Computed values

Compound, Space group, Case, Functional, Magnetic moment per atom [μB/atom]
Fe2Ni3Ge, P-3m1, at 3 GPa, GGA-PBEsol, 0.95